An O atom (of a hydroxyl; neighbours Zn at 1.96 Å (which has 4 O), Zn at 2.01 Å (5 O); H at 0.968 Å; 0.97 Å from the defect) at an O vacancy holding two H (charge +2; as one H on metal and a hydroxyl; the missing O was bonded to 1 In, 1 Ga and 1 Zn; nearest metals In at 2.0 Å, Ga at 2.0 Å, Zn at 2.5 Å, Zn at 2.9 Å and Ga at 2.9 Å) in amorphous InGaZnO4 (cooled at 3 K/ps) was studied in LAK ΔSCF on r2SCAN geometries (remark: a learned potential made the glass; without the cell's charged background, about 0.2 eV higher per unit of positive charge), where its core-level O 1s binding-energy shift (relative to its element's mean in the defect-free film) equals 1.25 eV.
The H–Zr complex (H_i–Zr_Si) in α-quartz silicon(IV) oxide (charge -1, atom: O with 1 Si at 1.63 Å and 1 Zr at 2.00 Å, 2.0 Å from the defect) was studied in PBEsol ΔSCF on r2SCAN geometries (remark: such values missed their lab check), where its core-level O 1s binding-energy shift (relative to the perfect crystal) equals -3.04 eV.
The O–H complex (O_i–H_i) in β-gallium sesquioxide (space group #12) (charge +1, on the O site with 3 Ga at 1.84 to 1.94 Å, atom: O with 1 H at 1.02 Å, 3 Ga at 1.95 to 2.11 Å and 1 O at 2.39 Å, 1.0 Å from the defect) was studied in PBEsol ΔSCF on r2SCAN geometries (remark: such values missed their lab check), where its core-level O 1s binding-energy shift (relative to the same site in the perfect crystal) equals 1.91 eV and its core-level O 1s binding-energy shift (relative to the mean over O's sites in the perfect crystal) equals 1.69 eV.
Within PBEsol ΔSCF on r2SCAN geometries, a Ge substitutional on Al in rhombohedral perovskite lanthanum aluminium oxide (charge +1, atom: O with 1 Ge at 1.89 Å, 1 Al at 1.94 Å and 4 La at 2.55 to 2.90 Å, 1.9 Å from the defect) (remark: such values missed their lab check) is found to have a core-level O 1s binding-energy shift (relative to the perfect crystal) of 0.48 eV.
Within LAK ΔSCF on r2SCAN geometries, the O atom (of those within 4 Å) whose 1s level changes most at interstitial H (charge -1) in a-InZnO (In:Zn = 1:2) (remark: not checked against measurements; a learned potential made the glass; without the cell's charged background, about 0.2 eV higher per unit of positive charge; some sites may ionize in a larger cell; some sites aren't minima in HSE06; some sites include a lasting rearrangement of the glass; most sites probably have a lower form) is found to have a core-level O 1s binding-energy shift (relative to its element's mean in the defect-free film, mean over 8 sites) of -0.10 eV, a core-level O 1s binding-energy shift (relative to its element's mean in the defect-free film, lowest of 8 sites) of -0.51 eV and a core-level O 1s binding-energy shift (relative to its element's mean in the defect-free film, highest of 8 sites) of 0.33 eV.
Within r2SCAN ΔSCF, a Ge substitutional on Hf in hafnon (hafnium(IV) silicate) (charge 0, atom: O with 1 Si at 1.60 Å and 1 Hf at 2.02 Å, 2.7 Å from the defect) (remark: such values missed their lab check) is found to have a core-level O 1s binding-energy shift (relative to the perfect crystal) of -0.77 eV, an initial-state part of the O 1s shift (relative to the perfect crystal) of -0.71 eV and a final-state (screening) part of the O 1s shift (relative to the perfect crystal) of -0.06 eV.
Within HSE06 ΔSCF on r2SCAN geometries, a P substitutional on Zn in ZnO (zinc monoxide) (charge +3, atom: O with 1 P at 1.57 Å and 1 Zn at 2.25 Å, 1.6 Å from the defect) (remark: such values missed their lab check) is found to have a core-level O 1s binding-energy shift (relative to the perfect crystal) of 3.30 eV.
An O atom (in C5H7O2; bonded to C, and to 2 Hf of the surface) of reacted acetylacetone (enol) (split into C5H7O2 (on Hf) and H (on N)) on aminated (001) surface of monoclinic HfO2 with 3.8 bridging NH2 and 3.8 bridging OH groups per nm² (0.95 nm⁻² coverage) was studied in r2SCAN ΔSCF on r2SCAN+rVV10 geometries (remark: not checked against measurements; the surface is metastable, as it has a lower form; other products may be lower), where its core-level O 1s binding-energy shift (relative to O bonded to C in gaseous Hacac) equals -0.57 eV, its initial-state part of the O 1s shift (relative to O bonded to C in gaseous Hacac) equals 0.81 eV and its final-state (screening) part of the O 1s shift (relative to O bonded to C in gaseous Hacac) equals -1.38 eV.